Simulation summary

Interstitial Sc in diamond cubic Si (charge +1, spin 1, about C3v symmetry, nucleus: Si with 4 Si at 2.35 to 2.36 Å, 4.53 Å from the atom with the most spin, mean of 6 alike) was studied in PBEsol on HSE06 geometries (remark: the ground state is unsure), where its net spin on the atom (in its Voronoi cell) equals 0.012 electrons.